- BaCu2Ga5 (Immm, No. 71), (010) surface, film thickness 17.7 Å: HSE12s density of states within about 0.2 eV of the Fermi level 0.282 states/eV per atom
- Mg8Ag6Sn (R-3, No. 148), (11-20) surface, film thickness 8.0 Å: HSE06 (remark: doubtful) density of states within about 0.2 eV of the Fermi level 0.287 states/eV per atom
- Hf2ZnC (Cmcm, No. 63): HSE06 density of states within about 0.2 eV of the Fermi level 0.307 states/eV per atom
- Sc4ZrZn (P4/mmm, No. 123), (110) surface, film thickness 9.1 Å: HSE06 density of states within about 0.2 eV of the Fermi level 0.844 states/eV per atom
- Pd2Au2Ag3 (C2/m, No. 12), (110) surface, film thickness 3.7 Å: GGA-PBEsol (remark: doubtful) density of states within about 0.2 eV of the Fermi level 0.517 states/eV per atom
- Zr4Co (Ibam, No. 72), (110) surface, film thickness 10.9 Å: LDA density of states within about 0.2 eV of the Fermi level 1.173 states/eV per atom
- Pt2Ni5Ga2 (C2/m), (001) surface, 11.0 Å film: GGA-PBEsol density of states within about 0.2 eV of the Fermi level 1.417 states/eV per atom
- Ti5Ta (P-62m, No. 189), (10-10) surface, film thickness 17.4 Å: r²SCAN density of states within about 0.2 eV of the Fermi level 1.235 states/eV per atom
- RuIr3 (P6_3/mmc, No. 194), (10-11) surface, film thickness 9.6 Å: HSE06 density of states within about 0.2 eV of the Fermi level 0.820 states/eV per atom
- SrMg2Ag4, slab model of the (100) surface, slab thickness of about 11 Å, indexed in the ordered cell, Ag atoms nearest the surface replaced with Zn: HSE06 density of states within about 0.2 eV of the Fermi level 0.314 states/eV per atom
- Y2PdAs2 (P6_3mc, No. 186), (10-10) surface, film thickness 14.7 Å: vdW-DF-cx density of states within about 0.2 eV of the Fermi level 0.288 states/eV per atom
- Heusler TiRu2Si, (110) surface, film thickness 14.7 Å: r²SCAN density of states within about 0.2 eV of the Fermi level 0.279 states/eV per atom
- LaPtRhGe2, (100) film, about 8 Å thick (on the ordered crystal's own axes): HSE06 density of states within about 0.2 eV of the Fermi level 0.485 states/eV per atom
- Rh4Zn3Sb (I4/mmm, No. 139), (100) surface, film thickness 10.8 Å: HSE06 density of states within about 0.2 eV of the Fermi level 0.327 states/eV per atom
- Ru4PdSi5 (P4/mmm, No. 123), (110) surface, film thickness 8.3 Å: r²SCAN density of states within about 0.2 eV of the Fermi level 0.402 states/eV per atom
- Mg2Sc2Ag3 (R-3m, No. 166), (0001) surface, film thickness 7.1 Å: r²SCAN+SOC density of states within about 0.2 eV of the Fermi level 0.697 states/eV per atom
- Y2PdGa (Fm-3m, No. 225): GGA-PBEsol density of states within about 0.2 eV of the Fermi level 0.670 states/eV per atom, mean Fermi velocity 4.404 10⁵ m/s, shear modulus (Hill average) 25.70 GPa, Young's modulus (Hill average) 70.12 GPa, elastic constant C11 105.9 GPa, elastic constant C12 76.26 GPa
- YFe2GeP (I4mm, No. 107), (100) surface, film thickness 5.8 Å: r²SCAN density of states within about 0.2 eV of the Fermi level 0.465 states/eV per atom, spin polarisation near the Fermi level -5.48 %, largest spin moment on one atom 2.643 μB
- Fe3Ga2 (R-3m, No. 166): HSE06 density of states within about 0.2 eV of the Fermi level 0.267 states/eV per atom, spin polarisation near the Fermi level -30.45 %, largest spin moment on one atom 2.900 μB
- RhNi3 (Pmmn, No. 59), (100) surface, film thickness 8.2 Å: r²SCAN density of states within about 0.2 eV of the Fermi level 1.176 states/eV per atom, spin polarisation near the Fermi level -75.25 %, largest spin moment on one atom 0.994 μB
- HfTiNiSi3 (Amm2, No. 38), (010) surface, film thickness 3.7 Å: mBEEF density of states within about 0.2 eV of the Fermi level 0.435 states/eV per atom, spin polarisation near the Fermi level 23.81 %, largest spin moment on one atom 1.240 μB
- TaV2Ru (F-43m), (110) surface, 6.5 Å film: LDA density of states within about 0.2 eV of the Fermi level 1.251 states/eV per atom
- Sc2HfCu (P4/mmm), (110) surface, 4.4 Å film: HSE06 density of states within about 0.2 eV of the Fermi level 0.857 states/eV per atom
- LaRuNiAs2 (P4/nmm), (100) surface, 6.4 Å film: r²SCAN density of states within about 0.2 eV of the Fermi level 0.692 states/eV per atom
- TiAu, (100) film, about 14 Å thick: GGA-PBEsol density of states within about 0.2 eV of the Fermi level 1.183 states/eV per atom, spin polarisation near the Fermi level 1.32 %, largest spin moment on one atom 0.752 μB
- Sc2SbBi (Pbcm), (100) surface, 8.3 Å film: r²SCAN density of states within about 0.2 eV of the Fermi level 0.185 states/eV per atom
- Nb2W5 (R-3m, No. 166): optB88-vdW density of states within about 0.2 eV of the Fermi level 0.431 states/eV per atom
- LaPtAuSi2, (100) film, about 11 Å thick (on the ordered crystal's own axes), with Zn for the outermost Au: HISS+SOC density of states within about 0.2 eV of the Fermi level 0.324 states/eV per atom
- BaSr2Mg2In2 (R-3m, No. 166), (11-20) surface, film thickness 7.8 Å: r²SCAN+SOC density of states within about 0.2 eV of the Fermi level 1.038 states/eV per atom
- Au5In (P2/m, No. 10), (110) surface, film thickness 11.4 Å: GGA-PBEsol (remark: doubtful: the cells may differ in a second way, such as a distortion that only some of them made, so their differences needn't come from the stated change) density of states within about 0.2 eV of the Fermi level 0.281 states/eV per atom
- Ag2BrCl3 (Pm, No. 6), two-dimensional (2D) nanosheet, 2-layer-thick film: HSE06+D3(BJ) density of states within about 0.2 eV of the Fermi level 0.641 states/eV per atom
- AuCu3 (I4/mmm), (100) surface, 5.6 Å film: HSE06 (remark: doubtful) density of states within about 0.2 eV of the Fermi level 0.239 states/eV per atom